Computed values

[revTPSS] CaRh3O4 (Pm-3n), neutral O vacancy, 32-atom cell, from the pure elements (remark: doubtful: it includes the strain energy of another functional's geometry): E_form = 3.0 eV
[HISS] Zn3Be2Se5 (R3m), neutral Se monovacancy (V(Se)) (site 3 of 5), 40-atom cell: computed largest energy gap near the Fermi level = 2.104 eV, computed electronic gap between occupied and empty levels = 2.104 eV
[HISS] Cu2AgNi (I4/mmm), (100) facet, 7.5 Å film: work function = 4.5 eV
[r²SCAN] CaZr2TeO8 (Cmmm), P substituting for O (next to 1 Ca, 1 O and 2 Zr), 12.5% P: computed largest energy gap near the Fermi level = 0.823 eV, computed electronic gap between occupied and empty levels = 0.000 eV
[GGA-PBEsol] Au2Ag (I4/mmm), neutral O interstitial, 27-atom cell (remark: doubtful): DOS within ~0.4 eV of E_F = 0.244 states/eV per atom
[r2SCAN+SOC] pentaniobium trisilicide (Nb5Si3) (Fmmm), vanadium substituting for Nb (4-fold site), 1 in 20: DOS within ~0.4 eV of E_F = 0.408 states/eV per atom
[GGA-PBEsol] SiSn (Fmmm): formation enthalpy = 0.2 eV/atom
[PET-MAD-S 1.6 (machine-learned potential)] InPt2Y (P21/m): compression modulus = 114 GPa
[DFT-LDA] GaCuBe2S4 (I-42m): harmonic average of the effective mass of holes over crystal directions = 0.559 m0
[GGA-PBEsol] Ca6Zn5Ga (Cmmm), neutral Zn vacancy (site 1 of 3), 36-atom cell: DOS within ~0.4 eV of E_F = 0.644 states/eV per atom
[r2SCAN+rVV10] MoTa2O6 (P42/mnm): computed energy band gap = 0.0 eV
[PET-MAD-S 1.6 (machine-learned potential)] AlWO4 (P21/c), (010) facet, 6.8 Å film: specific surface energy = 1.2 J/m^2